Simulation summary

[PBE+D3(BJ)] SnZnO2 (space group P4mm), at 1.5 GPa: density of states within about 0.4 eV of the Fermi level = 0.143 states/eV per atom
[MACE-MPA-0+D3(BJ) (machine-learned potential)] ZrTiS2Se2 (space group P3m1) (remark: without LO-TO splitting): highest zone-center phonon frequency = 324 cm⁻¹